Calculated properties

Q: What does ωB97M-V/C-PCM//B3LYP-D4 give for HF cleavage of Si-C in SiF₃-C₆H₅(aq), a cluster model of a low-κ film as made or after plasma (3 extra explicit H2O, [etchant] = 1 M, associative pathway) (remark: this method missed its lab check)?
A: The ΔG(separated reactants → reactant complex) at 25 °C is 31.1 kJ/mol, the Gibbs free energy of the first transition state (Si-F bond formation and H transfer) relative to the separated reactants at 25 °C is 41.0 kJ/mol, the Gibbs free energy change for forming the intermediate adduct from the separated reactants at 25 °C is 24.6 kJ/mol, the second transition-state free energy at 25 °C for silicon–carbon bond cleavage with 2 hydrogen transfers, referenced to infinitely separated reactants is 119.6 kJ/mol and the ΔG_PC relative to isolated reactants (T = 25 °C) is -78.5 kJ/mol.

Q: What does r2SCAN-D4/SMD//B3LYP-D4 give for the reaction Si(OH)₃-OAl(OH)₂(H₂O) + HF₂⁻ (aqueous Si–O cleavage, Al silicate cluster model) (3 extra explicit H2O, [etchant] = 1 M, associative pathway) (remark: this method missed its lab check; includes the metal's uptake of water; the metal may hold too few waters; forms with a further bridge, which can be much lower, were left out)?
A: The ΔG(separated reactants → reactant complex) at 25 °C is -40.9 kJ/mol, the ΔG_TS1 relative to the sum of the isolated reactants (Si–F bond making, T = 25 °C) is 7.6 kJ/mol and the ΔG(INT1, adduct) at 25 °C relative to separated reactants is 5.7 kJ/mol.

Task: estimate the LC-ωPBE-D3(BJ)/SMD//B3LYP-D4 result for Ge–Si bond scission in aqueous GeH(SiH₃)(OH)-SiH₃, a molecular model of SiGe, by H2O with the aid of NH₃ (3 extra explicit H2O, [etchant] = 1 M, associative pathway) (remark: this method missed its lab check).
Answer: ΔG(separated reactants → reactant complex) at 25 °C 17.5 kJ/mol, ΔG(INT1, adduct) at 25 °C relative to separated reactants 53.6 kJ/mol, free energy of the second transition state (Ge–Si bond breaking) relative to the isolated reactants at 25 °C 132.1 kJ/mol, Gibbs free energy change at 25 °C from the separated reactants to the second intermediate, with the bond broken and a new group bonded to the central atom 122.2 kJ/mol, Gibbs free energy change at 25 °C from the isolated reactants to the third transition state (transfer of hydrogen) 128.1 kJ/mol and ΔG_PC relative to isolated reactants (T = 25 °C) 6.6 kJ/mol

Q: What does r2SCAN-D4/SMD//B3LYP-D4 give for H₂O₂(aq) oxidation of the Si–C bond of the SiC or SiCO cluster model SiF₃–CH₂SiH₃ (multistep oxidation in 1 M etchant with 3 extra explicit solvent waters) (remark: this method missed its lab check)?
A: The ΔG(separated reactants → reactant complex) at 25 °C is 30.6 kJ/mol, the Gibbs free energy change for forming the intermediate adduct from the separated reactants at 25 °C is 38.4 kJ/mol, the Gibbs energy of the second transition state relative to the separated reactants (Si-O forms, C-O forms, Si-C breaks, O-O breaks and H transfer, 25 °C) is 74.1 kJ/mol and the ΔG_PC relative to isolated reactants (T = 25 °C) is -289.8 kJ/mol.

Q: What does PBE0-D3(BJ)/SMD//B3LYP-D4 give for the aqueous oxidation of the Si-Si bond of SiH(OSiH3)(SiH3)-SiH3 (a cluster model of silicon's native oxide) by H2O2 with F⁻ (3 further explicit waters, etchant at 1 mol/L, its parts already together, multistep oxidation) (remark: this method missed its lab check)?
A: The ΔG(separated reactants → reactant complex) at 25 °C is 28.2 kJ/mol, the Gibbs free energy of the first transition state (Si-O bond formation and H transfer) relative to the separated reactants at 25 °C is 47.0 kJ/mol, the Gibbs free energy change for forming the intermediate adduct from the separated reactants at 25 °C is 46.9 kJ/mol, the free energy of the second transition state (Si–O bond forming, Si–Si and O–O bonds breaking, hydrogen transfer) with respect to the isolated reactants at 25 °C is 70.5 kJ/mol and the ΔG_PC relative to isolated reactants (T = 25 °C) is -478.5 kJ/mol.

Task: estimate the LC-ωPBE-D3(BJ)/SMD//B3LYP-D4 result for the rupture of the Ge–H bond in GeH₃-H by hydrolysis in aqueous medium with NH₃ as promoter (with 3 extra water molecules treated explicitly, 1 mol L⁻¹ etchant, direct pathway involving no adduct) (remark: this method missed its lab check).
Answer: ΔG(separated reactants → reactant complex) at 25 °C 27.1 kJ/mol, free energy change at 25 °C from the separate reactants to the transition state for Ge-O bond making, Ge-H bond breaking and H transfer 150.5 kJ/mol and ΔG_PC relative to isolated reactants (T = 25 °C) 25.5 kJ/mol

Task: estimate the LC-ωPBE-D3(BJ)/SMD//B3LYP-D4 result for the H₃PO₄-induced splitting of the Si–N bond in a water-solvated silicon nitride cluster (SiF₃-NHSiH₃) (6 extra explicit H2O, [etchant] = 1 M, associative pathway) (remark: this method missed its lab check).
Answer: ΔG(separated reactants → reactant complex) at 25 °C 31.8 kJ/mol, ΔG_TS1 relative to the sum of the isolated reactants (Si–O bond making, T = 25 °C) 36.1 kJ/mol, ΔG(INT1, adduct) at 25 °C relative to separated reactants 11.9 kJ/mol, G_rel of the 2nd TS (H transfer, 25 °C, reference: reactants at infinite separation) 18.3 kJ/mol, free energy of intermediate 2 (an adduct) with respect to the isolated reactants at 25 °C -1.6 kJ/mol and G_rel of the 3rd TS (Si-O bond-forming step, T = 25 °C, zero at separated reactants) 14.5 kJ/mol

Q: What does ωB97M-V/C-PCM//B3LYP-D4 give for Ge(OH)₃-OH + H₂O₂ in water, Ge-O cleavage with the O-O bond of H₂O₂ preserved (3 extra explicit H2O, [etchant] = 1 M, associative pathway) (remark: this method missed its lab check)?
A: The ΔG(separated reactants → reactant complex) at 25 °C is 19.6 kJ/mol and the free energy of adduct intermediate IM3 with respect to the isolated reactants at 25 °C is 33.7 kJ/mol.

Task: estimate the ωB97M-V/SMD//B3LYP-D4 result for Si-B bond breaking in the B-doped Si model anion SiF₃-BH₃⁻ by OH⁻ in aqueous solution (3 extra explicit H2O, [etchant] = 1 M, associative pathway) (remark: this method missed its lab check; continuum solvation is poor at so high a charge).
Answer: ΔG(separated reactants → reactant complex) at 25 °C 40.2 kJ/mol, ΔG_TS1 relative to the sum of the isolated reactants (Si–O bond making, T = 25 °C) 65.2 kJ/mol, ΔG(INT1, adduct) at 25 °C relative to separated reactants 24.8 kJ/mol, G_rel of the 2nd TS (H transfer, 25 °C, reference: reactants at infinite separation) 114.9 kJ/mol, free energy of intermediate 2 (an adduct) with respect to the isolated reactants at 25 °C 17.5 kJ/mol and Gibbs free energy change at 25 °C from the isolated reactants to the third transition state (transfer of hydrogen) 19.3 kJ/mol

Q: What does ωB97M-V/SMD//B3LYP-D4 give for the aqueous cleavage of the Si-Si bond of SiF-Si across the dimer of a nine-atom cage cut from Si(100) and capped with H (a cluster model of silicon) by water (in neat water with 3 additional explicit waters, associative route) (remark: this method missed its lab check)?
A: The ΔG(separated reactants → reactant complex) at 25 °C is 22.3 kJ/mol, the Gibbs free energy of the first transition state (Si-O bond formation and H transfer) relative to the separated reactants at 25 °C is 76.6 kJ/mol, the ΔG(INT1, adduct) at 25 °C relative to separated reactants is 61.6 kJ/mol, the free energy of the second transition state (Si–Si bond breaking) with respect to the isolated reactants at 25 °C is 65.9 kJ/mol, the Gibbs free energy change at 25 °C from the separated reactants to the second intermediate, with the bond broken and a new group bonded to the central atom is 58.2 kJ/mol and the ΔG(TS3, 2 H transfers) vs. separated reactants at 25 °C is 63.9 kJ/mol.

Q: What does PBE0-D3(BJ)/SMD//B3LYP-D4 give for the aqueous cleavage of the Si-N bond of Si(NH2)(OH)2-NH2 (a cluster model of silicon nitride) by two HF (3 further explicit waters, etchant at 1 mol/L, its parts already together, associative path) (remark: this method missed its lab check)?
A: The ΔG(separated reactants → reactant complex) at 25 °C is -16.5 kJ/mol, the ΔG_TS1 relative to the sum of the isolated reactants (Si–F bond making, T = 25 °C) is 3.4 kJ/mol, the ΔG(INT1, adduct) at 25 °C relative to separated reactants is -47.4 kJ/mol, the free energy at 25 °C of the second activated complex (2 hydrogen transfers) relative to the sum of the individual reactant free energies is -43.8 kJ/mol, the free energy of intermediate 2 (an adduct) with respect to the isolated reactants at 25 °C is -81.2 kJ/mol and the G_rel of the 3rd TS (Si-F bond-forming step, T = 25 °C, zero at separated reactants) is -38.5 kJ/mol.

Task: estimate the r2SCAN-D4/SMD//B3LYP-D4 result for the H₃O⁺-promoted hydrolysis of the Si–N bond of the Si3N4 model cluster SiF₃-NHSiH₃ in water (6 extra explicit H2O, [etchant] = 1 M, associative pathway) (remark: this method missed its lab check).
Answer: ΔG(separated reactants → reactant complex) at 25 °C 28.8 kJ/mol, ΔG_TS1 relative to the sum of the isolated reactants (Si–O bond making, T = 25 °C) 33.0 kJ/mol, ΔG(INT1, adduct) at 25 °C relative to separated reactants 13.3 kJ/mol, G_rel of the 2nd TS (H transfer, 25 °C, reference: reactants at infinite separation) 14.0 kJ/mol, free energy of intermediate 2 (an adduct) with respect to the isolated reactants at 25 °C 12.3 kJ/mol and Gibbs free energy change at 25 °C from the isolated reactants to the third transition state (transfer of hydrogen) 8.3 kJ/mol

Task: estimate the PBE0-D3(BJ)/SMD//B3LYP-D4 result for the aqueous cleavage of the Si-Ge bond of Si(OH)F2-GeH3 (a cluster model of SiGe) by OH⁻ (3 further explicit waters, etchant at 1 mol/L, associative path) (remark: this method missed its lab check).
Answer: ΔG(separated reactants → reactant complex) at 25 °C -31.1 kJ/mol, ΔG_TS1 vs. isolated reactants (Si–O bond making plus 2 H transfers, T = 25 °C) 16.5 kJ/mol, ΔG(INT1, adduct) at 25 °C relative to separated reactants -45.5 kJ/mol, free energy of the second transition state (Si–Ge bond breaking) relative to the isolated reactants at 25 °C -15.8 kJ/mol, Gibbs free energy change at 25 °C from the separated reactants to the second intermediate, with the bond broken and a new group bonded to the central atom -47.0 kJ/mol and Gibbs free energy change at 25 °C from the isolated reactants to the third transition state (transfer of hydrogen) -44.2 kJ/mol

Q: What does ωB97M-V/C-PCM//B3LYP-D4 give for the aqueous cleavage of the Si-Si bond of SiH(OSiH3)(SiH3)-SiH3 (a cluster model of silicon's native oxide) by HF with H3O⁺ (with 3 extra waters treated explicitly, 1 mol L⁻¹ preassembled etchant, direct pathway involving no adduct) (remark: this method missed its lab check)?
A: The ΔG(separated reactants → reactant complex) at 25 °C is 38.6 kJ/mol, the activation free energy with respect to the isolated reactants at 25 °C (Si–Si scission with Si–F formation and 4 H transfers) is 158.1 kJ/mol and the ΔG_PC relative to isolated reactants (T = 25 °C) is -85.6 kJ/mol.

Task: estimate the PBE0-D3(BJ)/SMD//B3LYP-D4 result for NH₂O⁻-induced Si–C bond scission in Si(OH)₂F–CH₃ (low-k OSG cluster model) in aqueous solution (3 extra explicit H2O, [etchant] = 1 M, associative pathway) (remark: this method missed its lab check).
Answer: ΔG(separated reactants → reactant complex) at 25 °C -31.9 kJ/mol, ΔG_TS1 relative to the sum of the isolated reactants (Si–O bond making, T = 25 °C) 14.3 kJ/mol, ΔG(INT1, adduct) at 25 °C relative to separated reactants -6.2 kJ/mol, ΔG(TS2, Si–O formation + H transfer) vs. separated reactants at 25 °C 76.5 kJ/mol, free energy of intermediate 2 (an adduct) with respect to the isolated reactants at 25 °C 65.4 kJ/mol and third-transition-state Gibbs energy measured from the separated reactants, for breaking of the Si-C bond and transfer of H, 25 °C 118.7 kJ/mol

Task: estimate the PBE0-D3(BJ)/SMD//B3LYP-D4 result for the aqueous reaction of water with the InN model cluster InF₂(H₂O)-NHIn(OH)₂(H₂O) that breaks the In–N bond (hydrolyzed in pure water, 3 more waters included explicitly) (remark: this method missed its lab check; includes the metal's uptake of water; the metal may hold too few waters; forms with a further bridge, which can be much lower, were left out).
Answer: ΔG(separated reactants → reactant complex) at 25 °C -41.8 kJ/mol, G_rel(TS) referenced to separated reactants, In-N bond cleavage plus H transfer, 25 °C 20.7 kJ/mol and ΔG_PC relative to isolated reactants (T = 25 °C) -45.4 kJ/mol

Q: What does ωB97M-V/C-PCM//B3LYP-D4 give for the aqueous cleavage of the Si-O bond of SiH(SiH3)2-OH (a cluster model of silicon) by water (helped by H3PO4) (3 extra explicit H2O, [etchant] = 1 M, associative pathway) (remark: this method missed its lab check)?
A: The ΔG(separated reactants → reactant complex) at 25 °C is 14.8 kJ/mol, the Gibbs free energy of the first transition state (Si-O bond formation and H transfer) relative to the separated reactants at 25 °C is 67.0 kJ/mol, the Gibbs free energy change for forming the intermediate adduct from the separated reactants at 25 °C is 62.4 kJ/mol and the ΔG_PC relative to isolated reactants (T = 25 °C) is 25.6 kJ/mol.

Q: What does ωB97M-V/C-PCM//B3LYP-D4 give for the aqueous oxidation of the Ge-Si bond of GeH(SiH3)2-SiH3 (a cluster model of SiGe) by H2O2 with F⁻ (3 further explicit waters, etchant at 1 mol/L, its parts already together, multistep oxidation) (remark: this method missed its lab check)?
A: The ΔG(separated reactants → reactant complex) at 25 °C is 36.4 kJ/mol, the ΔG_TS1 relative to the sum of the isolated reactants (Si–F bond making, T = 25 °C) is 50.2 kJ/mol, the G(intermediate) − G(separated reactants) with the bond still intact at 25 °C is 35.5 kJ/mol, the Gibbs energy of the second transition state relative to the separated reactants (Ge-O forms, Si-O forms, Ge-Si breaks, O-O breaks and H transfer, 25 °C) is 95.8 kJ/mol and the ΔG_PC relative to isolated reactants (T = 25 °C) is -382.3 kJ/mol.

Task: estimate the LC-ωPBE-D3(BJ)/SMD//B3LYP-D4 result for the aqueous cleavage of the Si-O bond of SiF3-OSi(OH)3 (a cluster model of SiO2) by water (1 further explicit water, in pure water, associative path) (remark: this method missed its lab check).
Answer: ΔG(separated reactants → reactant complex) at 25 °C 9.8 kJ/mol, ΔG_TS1 relative to the sum of the isolated reactants (Si–O bond making, T = 25 °C) 24.4 kJ/mol, ΔG(INT1, adduct) at 25 °C relative to separated reactants 14.9 kJ/mol, G_rel of the 2nd TS (H transfer, 25 °C, reference: reactants at infinite separation) 28.5 kJ/mol, free energy of intermediate 2 (an adduct) with respect to the isolated reactants at 25 °C 23.8 kJ/mol and free energy of adduct intermediate IM3 with respect to the isolated reactants at 25 °C 29.1 kJ/mol

Q: What does ωB97M-V/SMD//B3LYP-D4 give for the aqueous cleavage of the Si-C bond of SiF3-C6H5 (a cluster model of a low-k film, as made or after a plasma) by HF2⁻ (3 further explicit waters, etchant at 1 mol/L, associative path) (remark: this method missed its lab check)?
A: The ΔG(separated reactants → reactant complex) at 25 °C is 24.3 kJ/mol, the ΔG(INT1, adduct) at 25 °C relative to separated reactants is -12.4 kJ/mol, the ΔG(TS2, Si–F formation + H transfer) vs. separated reactants at 25 °C is 11.6 kJ/mol, the free energy of intermediate 2 (an adduct) with respect to the isolated reactants at 25 °C is -0.3 kJ/mol, the third-transition-state Gibbs energy measured from the separated reactants, for breaking of the Si-C bond and transfer of H, 25 °C is 73.2 kJ/mol and the ΔG_PC relative to isolated reactants (T = 25 °C) is -112.5 kJ/mol.

Q: What does r2SCAN-D4/SMD//B3LYP-D4 give for the aqueous cleavage of the Ge-Ge bond of GeH2-Ge on an edge of a ten-atom cage cut from germanium and capped with H, as on a (100) face (a cluster model of germanium) by OH⁻ (with 3 extra water molecules treated explicitly, 1 mol L⁻¹ etchant, direct pathway involving no adduct) (remark: this method missed its lab check)?
A: The ΔG(separated reactants → reactant complex) at 25 °C is 23.0 kJ/mol, the first-step activation free energy measured from the separated reactants (Ge–O formation with Ge–Ge scission and H transfer, 25 °C) is 78.0 kJ/mol, the Gibbs free energy of the intermediate (bond cleaved, new group on the central atom) relative to the separated reactants at 25 °C is 70.1 kJ/mol, the G_rel of the 2nd TS (H transfer, 25 °C, reference: reactants at infinite separation) is 96.5 kJ/mol and the ΔG_PC relative to isolated reactants (T = 25 °C) is 53.3 kJ/mol.

Task: estimate the LC-ωPBE-D3(BJ)/SMD//B3LYP-D4 result for the aqueous cleavage of the Mo-O bond of MoO2(OH)-OMoO2OH (a cluster model of MoO3) by HF2⁻ with NH4⁺ (3 further explicit waters, etchant at 1 mol/L, its parts already together, a path on which the metal first binds the new group) (remark: this method missed its lab check; includes the metal's uptake of water; the metal may hold too few waters; forms with a further bridge, which can be much lower, were left out).
Answer: ΔG(separated reactants → reactant complex) at 25 °C -1.2 kJ/mol, relative free energy of the pre-cleavage intermediate carrying a new non-aqua ligand on the metal (25 °C, sum of isolated reactants set to zero) -31.3 kJ/mol and ΔG_PC relative to isolated reactants (T = 25 °C) -2.6 kJ/mol

Q: What does ωB97M-V/SMD//B3LYP-D4 give for the cleavage of the Si-N bond in Si(NH₂)₂(OH)-NHSiH₃ (a Si3N4 model cluster) by aqueous F⁻ (+1 explicit H2O, [etchant] = 1 M, associative route) (remark: this method missed its lab check; with so few waters the separated reactants lie too high, so the etchant seems too reactive)?
A: The ΔG(separated reactants → reactant complex) at 25 °C is -1.5 kJ/mol, the ΔG_TS1 relative to the sum of the isolated reactants (Si–F bond making, T = 25 °C) is 22.2 kJ/mol, the ΔG(INT1, adduct) at 25 °C relative to separated reactants is 6.4 kJ/mol, the G_rel of the 2nd TS (H transfer, 25 °C, reference: reactants at infinite separation) is 45.9 kJ/mol, the free energy of intermediate 2 (an adduct) with respect to the isolated reactants at 25 °C is 45.5 kJ/mol and the ΔG_PC relative to isolated reactants (T = 25 °C) is -7.9 kJ/mol.

Task: estimate the LC-ωPBE-D3(BJ)/SMD//B3LYP-D4 result for the aqueous oxidation of the Si-Si bond of SiF3-SiH2OH (a cluster model of silicon) by H2O2 (3 further explicit waters, etchant at 1 mol/L, multistep oxidation) (remark: this method missed its lab check).
Answer: ΔG(separated reactants → reactant complex) at 25 °C 25.1 kJ/mol, ΔG_TS1 relative to the sum of the isolated reactants (Si–O bond making, T = 25 °C) 33.1 kJ/mol, ΔG(INT1, adduct) at 25 °C relative to separated reactants 29.3 kJ/mol, free energy of intermediate 2 (an adduct) with respect to the isolated reactants at 25 °C 23.5 kJ/mol, Gibbs energy of the third transition state relative to the separated reactants (2 Si-O bonds form, Si-Si breaks, O-O breaks and H transfer, 25 °C) 68.2 kJ/mol and ΔG_PC relative to isolated reactants (T = 25 °C) -552.8 kJ/mol

Q: What does LC-ωPBE-D3(BJ)/SMD//B3LYP-D4 give for the aqueous oxidation of the Si-H bond of SiH(GeH3)2-H (a cluster model of SiGe) by ClO⁻ (3 further explicit waters, etchant at 1 mol/L, multistep oxidation) (remark: this method missed its lab check)?
A: The ΔG(separated reactants → reactant complex) at 25 °C is 32.9 kJ/mol, the ΔG_TS1 relative to the sum of the isolated reactants (Si–O bond making, T = 25 °C) is 55.2 kJ/mol, the Gibbs free energy change for forming the intermediate adduct from the separated reactants at 25 °C is 54.9 kJ/mol, the ΔG‡_TS2 vs. infinitely separated reactants, H-O formation with Si-H and O-Cl scission, 25 °C is 129.0 kJ/mol and the ΔG_PC relative to isolated reactants (T = 25 °C) is -365.2 kJ/mol.

Q: What does LC-ωPBE-D3(BJ)/SMD//B3LYP-D4 give for the Zr-N bond-breaking reaction in wet etching of an oxidized zirconium nitride surface (modeled as the cluster ZrF₃-NHZr(OH)₃) by aqueous OH⁻ (1 M etchant, +3 explicit H2O, hydrolytic cleavage) (remark: this method missed its lab check; includes the metal's uptake of water; the metal may hold too few waters; forms with a further bridge, which can be much lower, were left out)?
A: The ΔG(separated reactants → reactant complex) at 25 °C is -226.0 kJ/mol.

Q: What does r2SCAN-D4/SMD//B3LYP-D4 give for H₃PO₄-induced splitting of Hf(OH)₃-OHf(OH)₃ (HfO₂ model cluster) at its Hf–O bond under aqueous conditions (no further explicit waters, etchant at 1 mol/L, a path on which the metal first binds the new group) (remark: this method missed its lab check; includes the metal's uptake of water; the metal may hold too few waters; forms with a further bridge, which can be much lower, were left out)?
A: The ΔG(separated reactants → reactant complex) at 25 °C is -29.2 kJ/mol, the ΔG of the first intermediate (bond unbroken, new non-aqua ligand on the metal) vs. separated reactants at 25 °C is -35.2 kJ/mol, the ΔG of the second intermediate vs. separated reactants (bond intact, new ligand other than H2O on the metal, 25 °C) is -83.4 kJ/mol, the third-intermediate free energy relative to infinitely separated reactants (non-water ligand added to the metal, bond still intact, T = 25 °C) is -56.8 kJ/mol, the Gibbs free energy of TS4 (Hf–O bond formation) relative to the separated reactants at 25 °C is -45.6 kJ/mol and the ΔG_INT4 relative to infinitely separated reactants (bond unbroken, new group other than water bound to the metal), 25 °C is -85.0 kJ/mol.

Task: estimate the ωB97M-V/SMD//B3LYP-D4 result for the aqueous cleavage of the Sc-N bond of ScF2(H2O)-NHSc(OH)2(H2O) (a cluster model of ScN) by OH⁻ (3 further explicit waters, etchant at 1 mol/L, hydrolysis) (remark: this method missed its lab check; includes the metal's uptake of water; the metal may hold too few waters; forms with a further bridge, which can be much lower, were left out).
Answer: ΔG(separated reactants → reactant complex) at 25 °C -106.9 kJ/mol, G_rel(TS) referenced to separated reactants, Sc-N bond cleavage plus H transfer, 25 °C -61.8 kJ/mol and ΔG_PC relative to isolated reactants (T = 25 °C) -164.3 kJ/mol

Task: estimate the PBE0-D3(BJ)/SMD//B3LYP-D4 result for the aqueous cleavage of the Si-C bond of Si(OH)3-CH3 (a cluster model of a low-k organosilicate) by acid hydrolysis with H3O⁺ (4 further explicit waters, etchant at 1 mol/L, dissociative path) (remark: this method missed its lab check; probably too high, as the hydronium must stay beside the bond).
Answer: ΔG(separated reactants → reactant complex) at 25 °C 14.5 kJ/mol, Gibbs energy of the first intermediate relative to the separated reactants (with the bond broken and nothing in its place, 25 °C) 120.6 kJ/mol, second-intermediate free energy ΔG measured from the separate reactants at 25 °C (bond ruptured, nothing bound in its place) 127.2 kJ/mol and ΔG_PC relative to isolated reactants (T = 25 °C) -62.8 kJ/mol

Q: What does r2SCAN-D4/SMD//B3LYP-D4 give for the aqueous cleavage of the Ta-O bond of TaO(OH)2-OTaO(OH)2 (a cluster model of Ta2O5) by OH⁻ (6 further explicit waters, etchant at 1 mol/L, hydrolysis) (remark: this method missed its lab check; includes the metal's uptake of water; the metal may hold too few waters; forms with a further bridge, which can be much lower, were left out)?
A: The ΔG(separated reactants → reactant complex) at 25 °C is -149.7 kJ/mol, the Gibbs energy of activation Δ‡G from separated reactants (tantalum–oxygen bond cleavage, T = 25 °C) is -90.7 kJ/mol and the ΔG_PC relative to isolated reactants (T = 25 °C) is -117.0 kJ/mol.

Q: What does PBE0-D3(BJ)/SMD//B3LYP-D4 give for the Si–O bond-breaking reaction of the SiO₂ model cluster Si(OSiH₃)₃-OSiH₃ with HO₂⁻ (O–O bond retained) in water (3 extra explicit H2O, [etchant] = 1 M, associative pathway) (remark: this method missed its lab check)?
A: The ΔG(separated reactants → reactant complex) at 25 °C is 29.7 kJ/mol, the ΔG_TS1 relative to the sum of the isolated reactants (Si–O bond making, T = 25 °C) is 48.8 kJ/mol, the Gibbs free energy change for forming the intermediate adduct from the separated reactants at 25 °C is 15.2 kJ/mol, the ΔG_TS2 (Si-O breaking + H transfer, T = 25 °C, relative to the free reactants) is 60.0 kJ/mol and the ΔG_PC relative to isolated reactants (T = 25 °C) is 23.4 kJ/mol.

Q: What does ωB97M-V/SMD//B3LYP-D4 give for the aqueous cleavage of the Si-O bond of Si(OH)-O at a corner of the cube Si8O12, whose other corners bear H (a cluster model of SiO2) by F⁻ (3 further explicit waters, etchant at 1 mol/L, associative path) (remark: this method missed its lab check)?
A: The ΔG(separated reactants → reactant complex) at 25 °C is 19.8 kJ/mol, the ΔG_TS1 relative to the sum of the isolated reactants (Si–F bond making, T = 25 °C) is 44.5 kJ/mol and the Gibbs free energy change for forming the intermediate adduct from the separated reactants at 25 °C is 21.6 kJ/mol.